Computed values

formula; symmetry; case; experiment; theory; remark; result
ZnTe; P6₄22, hexagonal; -; ZnTe (cubic, F-43m): density 5.72 g/cm³ (298 K); HSE06 hybrid DFT; -; "lattice constant a 4.313 Å; lattice constant c 9.730 Å; density 6.133 g/cm³; mean distance to the nearest neighbour 2.698 Å; shortest distance between two atoms 2.698 Å"
AlInSc; P6̄m2, hexagonal; -; -; r2SCAN meta-GGA; -; "lattice constant a 4.653 Å; lattice constant c 3.253 Å"
Pb8SSe6Te; Cmmm; Sb substituting for Se (site 2 of 2), 1 in 12; -; rev-vdW-DF2; doubtful: it includes the strain energy of another functional's geometry; substitution energy 1.9 eV
BiAcK₂Se₄; P2/m, monoclinic; neutral native selenium interstitial (Seᵢ), 32-atom cell, from the pure elements; -; PET-OMat-S (machine-learned potential); -; formation energy 0.5 eV